Computed values

DFT (PBEsol) predicts that rhombohedral lanthanum yttrium aluminum oxide LaYAl2O6 (R32) (remark: doubtful: it includes the strain energy of another functional's geometry) has an energy relative to the composition-weighted average of YAlO3 and LaAlO3 in their R-3c forms of 17.38 meV atom⁻¹.